orthorhombic In2Au4SbBi [Fmmm] was studied in r2SCAN (remark: without LO-TO splitting), where its top zone-centre optical mode equals 126 cm-1.
tetragonal La2Co2PbSi [P4mm] was studied in MACE-MPA-0 (machine-learned potential) (remark: without LO-TO splitting), where its top zone-centre optical mode equals 278 cm-1.
rhombohedral Ga7As6Sb [R3m] (lattice parameters set to In7As6Sb values) was studied in r2SCAN, where its average nearest-neighbour interatomic distance equals 2.642 Å and its average of the 4 shortest interatomic distances from the Ga site equals 2.675 Å.
Within SCAN+rVV10, ZnP2Te [R3m] is found to have an E_f of 0.08 eV/atom.
Within PBEsol, CaHOBr [P63mc] is found to have an E_f of -2.10 eV/atom.
Within PBEsol+D3(BJ), hexagonal phosphorus(III) chloride [P6_3] is found to have a c33 of 11.08 GPa, a c44 of 7.44 GPa and a Voigt-Reuss-Hill Poisson ratio ν_VRH of 0.293.
Within optPBE-vdW, trigonal SrSbPO6 [P312] is found to have a bulk modulus B0 of 114 GPa.
rhombohedral Cd2Ni3Si [R-3m] was studied in HSE06, where its atomic volume equals 13.6 A^3/atom.
Within r2SCAN+D3(BJ), monoclinic In3Ga3SSe5 [Cm] ((001) plane strained biaxially by +1%) is found to have a first-shell S bond distance (max.) of 2.397 Å and an out-of-plane strain ε⊥ for the (001) orientation of -0.411 %.
Within HSE06+D3(BJ), trigonal HfSnS4 [P-3m1] ((0001) plane strained biaxially by +0.5%) is found to have a calculated minimum vertical band gap of 2.591 eV.
Within PBEsol, hexagonal NbVRuC [P-6m2] is found to have an E_f of -0.36 eV/atom.
Within r2SCAN, cubic Mg2NiPd [Fm-3m] is found to have a density of 6.011 g/cm³, an average nearest-neighbour interatomic distance of 2.676 Å, an a-axis lattice constant of 6.181 Å and an average of the 8 shortest interatomic distances from the Pd site of 2.676 Å.
trigonal RbKPdC2 [P3m1] was studied in r2SCAN, where its lowest q = 0 optical phonon frequency ν_opt (minus sign if imaginary) equals 44.03 cm-1.
Within EV93, tetragonal TaNi6Sn [P4/mmm] is found to have a calculated band gap of 0.00 eV.
rhombohedral La2Al2Se [R-3m] was studied in PET-MAD-S 1.6 (machine-learned potential), where its atomic volume equals 27.1 A^3/atom.
cubic TiPtCu4 [F-43m] ([110]–[001] shear strain: +4.5%) was studied in SG4, where its calculated band gap equals 0.00 eV.
Within HSE06, tetragonal Sc2Te [I4/mmm] ((001) plane strained biaxially by +1.5%) is found to have a calculated band gap of 0.00 eV.
Within r2SCAN+rVV10, monoclinic ZrSe2Br2 [C2/m] (remark: doubtful: it includes the strain energy of another functional's geometry) is found to have an E_f of -1.42 eV/atom.
cubic ZrOsIrAl [F-43m] was studied in PET-OMAD-S+D3(BJ) (machine-learned potential), where its Hill shear modulus equals 114.2 GPa, its Young's modulus E in the Hill approximation equals 294.9 GPa, its c11 equals 368.6 GPa, its c12 equals 168.7 GPa, its c44 equals 124.9 GPa and its Voigt-Reuss-Hill Poisson ratio ν_VRH equals 0.291.
LiZnH3 [R-3c] was studied in HSE06, where its bulk modulus B0 equals 27 GPa.
In2CoNiSb2 [R3m] (-1% biaxial strain in the (10-10) plane) was studied in PET-OMat-S (machine-learned potential) (remark: without LO-TO splitting), where its top zone-centre optical mode equals 195 cm-1.
Within SevenNet-0 (machine-learned potential), InAl3AsSb3 [R3m] is found to have a bulk modulus B0 of 48 GPa.
Within r2SCAN, rhombohedral CsLiS [R-3m] is found to have an electron effective mass of 0.49 m_e.
rhombohedral Ba3Be3AsP2H3 [R3] was studied in PET-OMAD-S (machine-learned potential), where its E_f equals -0.71 eV/atom.
Within MACE-MPA-0 (machine-learned potential), tetragonal Y3LuCo4C4 [I-42m] is found to have a Hill shear modulus of 62.17 GPa, a Young's modulus E in the Hill approximation of 163.8 GPa, a highest zone-center phonon frequency of the computed cell of 918.1 cm-1, an E_mix (ref. YCoC and LuCoC, both P42/mmc) of 2.065 meV per atom, a Voigt-Reuss-Hill Poisson ratio ν_VRH of 0.317 and a longitudinal sound speed in the polycrystalline material of 5.880 km/s.
Within LDA (VWN), tetragonal indium monophosphide [P4/nmm] (remark: doubtful) is found to have a mean density of states in a window of roughly ±0.2 eV centred on EF of 0.367 states/eV per atom and an average vF of 3.565 10⁵ m/s.
hexagonal Mo3Rh2Pt [P-6m2] (lattice parameters set to Mo3Rh2Ni values) was studied in PBEsol+SOC, where its calculated band gap equals 0.00 eV.
Within PBEsol, monoclinic Cd5ZnTe4Se2 [Cm] is found to have an E_f of -0.44 eV/atom.
Within PBEsol, rhombohedral CaCuF6 [R-3] is found to have a DOS spin polarization near EF of 99.97 %, a c11 of 28.88 GPa, a c12 of 6.00 GPa, a c13 of 19.16 GPa, a c33 of 58.32 GPa and a c44 of 26.36 GPa.
Within r2SCAN, orthorhombic Cd2HgMgSe4 [Pmm2] (remark: without LO-TO splitting) is found to have a top zone-centre optical mode of 283 cm-1.
trigonal SrInAlGe2 [P3m1] was studied in PET-OMAD-S (machine-learned potential), where its bulk modulus B0 equals 50 GPa.
rhombohedral Na2CuSnCl6 [R3] was studied in r2SCAN, where its atomic volume equals 23.9 A^3/atom.